Computed values

According to vdW-DF-C09, Sn₃Ge₅ [P4̄m2, #115] ((110) biaxial strain, ε = +1.5%) has a density of states within about 0.2 eV of the Fermi energy of 0.064 states/eV per atom. At the HSE12s level, NbPt₂Zn₃ [P4/mmm, #123] shows a density of states within about 0.2 eV of the Fermi energy of 0.228 states/eV per atom. At the HSE12s level, SbTe₂ [C2/m, #12] shows a density of states within about 0.2 eV of the Fermi energy of 0.390 states/eV per atom. According to DFT (LDA), SrLaAg₂Ga₂ [P3̄m1, #164] (uniaxial strain ε = +2.4% along [112̄0]) has a density of states within about 0.2 eV of the Fermi energy of 0.804 states/eV per atom and a uniaxial stress σ (positive in tension) of 1.721 GPa. According to rSCAN, MgYAuGa [F4̄3m, #216] (remark: doubtful) has a density of states within about 0.2 eV of the Fermi energy of 0.320 states/eV per atom and a Fermi velocity averaged over the Fermi surface of 8.806 10⁵ m/s. According to hybrid DFT (HSE06), BaLaCuO₄ [I4mm, #107] ((001) biaxial strain, ε = +1%) (remark: doubtful: it relaxed to a cell whose proportions differ from the given one's by over 8%) has a density of states within about 0.2 eV of the Fermi energy of 0.271 states/eV per atom, an elastic strain energy of 1.349 meV per atom and an average in-plane stress (σ_xx + σ_yy)/2 (tensile > 0) of 1.597 GPa. At the DFT (LDA) level, TiF [R-3m] shows a density of states within about 0.2 eV of the Fermi energy of 0.338 states/eV per atom and a Fermi velocity averaged over the Fermi surface of 1.638 10⁵ m/s. At the TASK level, C54 TiSi₂ [Fddd, #70] (+2% biaxial strain parallel to (010), zero out-of-plane strain) shows a density of states within about 0.2 eV of the Fermi energy of 0.335 states/eV per atom. According to DFT (PBEsol), HfPtPdZn [I4̄m2, #119] has a density of states within about 0.2 eV of the Fermi energy of 0.331 states/eV per atom, a Fermi velocity averaged over the Fermi surface of 2.511 10⁵ m/s, a G_H of 54.43 GPa, an E_VRH of 149.0 GPa, a c11 of 210.7 GPa and a c12 of 172.0 GPa. According to PBEsol+SOC, W₃VC₂Si₂ [P3m1, #156] has a density of states within about 0.2 eV of the Fermi energy of 0.570 states/eV per atom. According to AM05, AlB₃As₄ [R3m, #160] (pressure: 20 GPa) has a density of states within about 0.2 eV of the Fermi energy of 0.167 states/eV per atom. At the DFT (r2SCAN) level, NbCrCo [Imma, #74] shows a density of states within about 0.2 eV of the Fermi energy of 1.254 states/eV per atom.